DFT results

Within r²SCAN+U, Mo2Ba2F11 [P3_2] is found to have a mean Bader charge (Ba) of 1.75 e, a mean Bader charge (Mo) of 2.39 e and a mean Bader charge (F) of -0.75 e. AgCuZr4 [P4/mmm] was studied in r2SCAN meta-GGA, where its mean interband ε2 from 800 to 2500 nm equals 40. WC-type RuB was studied in r2SCAN meta-GGA, where its wavelength (dip in reflectance) equals 410 nm and its reflectance (dip in reflectance) equals 40 %. Al5InSc6 [Immm] was studied in r2SCAN meta-GGA, where its calculated band gap equals 0.0 eV.